Task: estimate the r2SCAN result for a (11-2) slab of silicon dioxide (C2/c, No. 15) (terminated by O over O).
Answer: surface energy 1.41 J/m2
Experiment gives SiO2 (amorphous) a mean surface energy of 0.259 J/m² (296 K, surface in air, HF solution calorimetry).

Q: What does r2SCAN give for a (100) slab of tetragonal trinickel phosphide (terminated by Ni over P)?
A: The surface energy is 1.86 J/m2.

Q: What does r2SCAN give for a (011) slab of yttrium silver hafnium sulfide (YAgHfS4) (Imma, No. 74) (terminated by a half-occupied layer of Y over Ag)?
A: The surface energy is 0.68 J/m2.

Q: What does r2SCAN give for a (010) slab of Cd4OS3 (Pmn21, No. 31) (terminated by Cd over S)?
A: The surface energy is 0.52 J/m2.